Calculated properties

We ran DD-RSH-CAM on a Ru interstitial defect in alpha-CaF2 and found that its r_min(Ru–F), charge state q = +4 is 1.98 Å, its r_min(Ru–F), charge state q = +3 is 1.99 Å, its r_min(Ru–F), charge state q = +2 is 2.05 Å, its r_min(Ru–F), charge state q = +1 is 2.35 Å, its r_min(Ru–F), charge state q = 0 is 2.41 Å and its r_min(Ru–F), charge state q = -1 is 2.47 Å.
When interstitial Ru in α-AlF3 (R-3c) is calculated with HSE06 hybrid DFT, the r_min(Ru–F), charge state q = +2 is 2.03 Å, the r_min(Ru–F), charge state q = +1 is 2.21 Å, the r_min(Ru–F), charge state q = 0 is 2.01 Å, the r_min(Ru–F), charge state q = -1 is 2.06 Å and the r_min(Ru–F), charge state q = -2 is 2.04 Å.